Calculated properties

DFT (PBEsol) run on W vacancy in a stack of amorphous Al2O3 between W(110) electrodes with 6.2 more O per nm², in the interfacial atomic layer of the electrode at interface 1, 2 O and 6 W nearest neighbours, areal density 8.8×10¹³ cm⁻² (remark: one site in one model; includes a wider rearrangement of the stack; not checked against measurements) finished: formation energy at the electrode's Fermi level (against bcc W) = 1.37 eV
rev-vdW-DF2//r2SCAN+rVV10 run on hydroxylated rutile SnO2(110) with 4.7 on-top OH and 4.7 bridging OH per square nanometre, reaction O-GaMe2* + H2O → O-GaMe(OH)* + CH4 (co-reactant's ligand exchange; following O-H* + GaMe3 → O-GaMe2* + CH4; the grafted Ga is bonded to one O and one OH of the surface), surface cell area 1.29 nm² (remark: r2SCAN+rVV10 missed its lab check on barriers; sensitive to the slab's thickness) finished: activation energy from the adsorbed state = 1.25 eV, ETS relative to separated reactants = 0.50 eV, reverse reaction barrier measured from an intermediate = 2.02 eV
DFT (PBEsol) run on Co substituting for Si at the coincidence interface of Si-terminated CoSi2(111) with N-terminated wurtzite AlN(000-1), one antisite atom per 1.10 nm², 9:13 coincidence of surface cells, 13.9° rotation, AlN strained by 0.7% and 0.7% (remark: not checked against measurements; an idealized interface, with no sites tried inside the AlN; the antisite atom relaxes over 1 Å off that site) finished: ΔE_seg for the lowest-energy segregation site, bulk CoSi2 substitutional reference (negative = attractive) = -0.69 eV
PBEsol on r2SCAN geometries run on titanium diboride (TiB2) [P6/mmm], aluminum at the titanium position (remark: not checked against measurements; may not be converged with the cell's size) finished: solution energy of Al relative to bulk Al and bulk Ti = 3.45 eV
PBE0-D3(BJ) on r2SCAN+rVV10 geometries run on amorphous Si:H at 10 at.% H concentration (cell composition H12Si108), one H2O molecule, lowest-energy interstitial site of one cell, centre 2.81 Å from the nearest pristine host atom, shortest contact with the host H···Si 2.52 Å (remark: not checked against measurements; a learned potential made the glass; for the intact gas, which may also react with the glass) finished: E_sol (vs. free gas, < 0 if bound) = -0.21 eV
r2SCAN+rVV10 on rescaled r2SCAN geometries run on TiSi2 [Fddd], Cl migration by the interstitial mechanism, at rest Cl takes a site of Si and pushes that atom out (remark: not checked against measurements) finished: Em (3D diffusion, without ZPE) = 1.66 eV, ZPE-corrected 3D migration barrier (ZPE from r2SCAN) = 1.65 eV
HSE06 hybrid DFT run on an N dangling bond (backed by three Ga) with added F near the interface of Al2O3 on GaN(0001), 1.3 Å into the GaN from interface 2, the N face, (000-1), of GaN against Al2O3 (remark: one site in one model; the site was built around H, so may be tight; a lower structure may be missing; not checked against measurements) finished: binding energy of F relative to a free F atom (positive if bound), charge state 0 before and after binding = 2.41 eV, binding energy (BE) relative to gas-phase atomic F (EF − E_VBM = 0 in GaN, positive means bound) = 2.41 eV
HSE06 hybrid DFT run on near-interface Si vacancy in HfO2/Si(001), 0.3 Å into the Si from interface 1, the upper (001) face of Si against HfO2, at a site bonded to 2 O + 2 Si (remark: one site in one model; includes a wider rearrangement of the stack; not converged with the cell's size; this method missed its lab check; includes rebonding) finished: ΔQ (0/-2) = 16.3 amu^½ Å
r2SCAN+rVV10 run on CaMgSi2O6 with an amorphous structure, reaction Si-O + H2O → Si-OH + H-O of one molecule with one Si-O bond, at one 1.61 Å bond picked for a low transition state, with the attacked Si bonded to 4 O, and the leaving O to 1 Si and 3 Ca at angles of 94°, 105° and 136° to the bond, at the transition state (remark: a learned potential made the glass; other bonds change too; the highest of 2 saddles; the attacked bond doesn't fully break) finished: q_Bader(attacked Si) = 3.19 e, atoms-in-molecules (AIM) net charge of the leaving oxygen = -1.50 e, partial charge (Bader) on the molecule's O = -1.39 e, Bader charge q(H) of the transferred atom = 0.67 e
rev-vdW-DF2//r2SCAN+rVV10 run on initially bare monoclinic HfO2(-111), after adsorbing 6.9 HCl per nm², removal of one surface atom as HfCl4(g), 1.31 nm² cell (remark: not checked against measurements; a rebuilt layer, which a real surface needn't reach; an upper bound) finished: energy cost of removal at the easiest site found, with any ligands abstracted from the surface = 4.03 eV
r2SCAN+rVV10 run on Mg-doped rutile TiO2 with 1 Mg replacing Ti and 1 O vacancy per 8 formula units, IrO2-clamped (110) epitaxial film, most stable arrangement identified, space group Cm, ideal rutile axis convention with a ≤ b (remark: not checked against measurements; functionals disagree on whether it's polar; for one orientation of the dopants; undoped rutile TiO2 comes out much too soft; includes local shifts around the defects) finished: mean polar displacement Δ_Ti along a = 0.008 Å, average polar displacement of Ti along b = 0.008 Å, average Ti polar off-centering along c = 0.185 Å
HSE06 on r2SCAN geometries run on amorphous oxide with a metal composition of In:Ga:Zn = 1:3:2, O atom (neighbours Ga at 1.86 Å (which has 4 O), Ga at 2.14 Å (5 O), In at 2.25 Å (4 O), In at 2.52 Å (4 O); 2.91 Å from the defect) at an O vacancy (charge +1; the missing O was bonded to 2 In, 1 Ga and 1 Zn; nearest metals In at 2.0 Å, In at 2.0 Å, Ga at 2.2 Å, Zn at 2.5 Å and Zn at 3.6 Å) (remark: not checked against measurements; a learned potential made the glass; this form is never the stable one in HSE06) finished: ¹⁷O isotropic hyperfine coupling constant = -163 MHz, smallest-magnitude principal value of the ¹⁷O hyperfine tensor = -149 MHz, principal ¹⁷O hyperfine coupling constant of intermediate magnitude = -151 MHz, ¹⁷O hyperfine coupling Azz (largest-magnitude principal value) = -190 MHz
HSE06-D3(BJ)//r2SCAN+rVV10 run on Ge(100) (2×1) surface with two H per dimer, one on each dimer atom, reaction Ge-H* + SiH3(NiPr2) → Ge-SiH3* + HNiPr2 (ligand exchange on a hydrogen-ended surface), surface cell area 1.28 nm² (remark: not checked against measurements) finished: adsorption energy of the reactant before it reacts (negative values mean binding) = -0.60 eV, net reaction energy including product desorption, from separated reactants to separated products = -0.31 eV, reaction energy excluding product desorption (separated reactants to adsorbed products) = -0.63 eV, product desorption energy = 0.32 eV
r2SCAN meta-GGA run on amorphous gallium zinc oxide with an atomic Ga:Zn ratio of 1:5, O atom (bonded to 4 Zn; 3.97 Å from the defect) at interstitial H (charge -1; as a hydroxyl; nearest metals Zn at 2.4 Å, Zn at 2.4 Å, Zn at 2.6 Å, Zn at 2.6 Å and Zn at 3.3 Å) (remark: such values missed their lab check; a learned potential made the glass; it may ionize in a larger cell; metals trap two of the electrons, and in HSE06 such forms are almost never as stable as charge +1; includes a lasting rearrangement of the glass; the sign means little, as η is near 1) finished: ¹⁷O quadrupolar coupling constant C_Q = 2.26 MHz, EFG tensor asymmetry = 0.90
RPBE run on fcc cobalt, copper substitutional (remark: this method missed its lab check) finished: hydrostatic strain-induced shift in formation energy at ΔV/V = -1.5% = 18 meV, hydrostatic strain-induced shift in formation energy at ΔV/V = +1.5% = -18 meV, E_f(ε) − E_f(0) for biaxial strain ε = -2% in the (111) plane = 33 meV, E_f(ε) − E_f(0) for biaxial strain ε = +2% in the (111) plane = -36 meV, strain-induced shift in formation energy, uniaxial stress along [100], ε = -1% = 2 meV, strain-induced shift in formation energy, uniaxial stress along [100], ε = +1% = -4 meV
TASK on r2SCAN geometries run on GaAs (F-43m) at a substitutional S doping level of 3.4×10²⁰ cm⁻³ (As-site dopant fraction x = 1.56%), periodically doped with neutral impurities, r2SCAN cell parameters from before doping, excluding SOC (remark: not checked against measurements) finished: doping-induced energy shift of the bottom level of the split CB edge manifold = -0.112 eV, Bloch spectral weight of the lowest-lying level of the split CB edge = 85 %, doping-induced energy shift of the second level from the bottom of the split CB edge manifold = 0.210 eV, spectral weight carried by the second-lowest level arising from the conduction-band-edge splitting = 13 %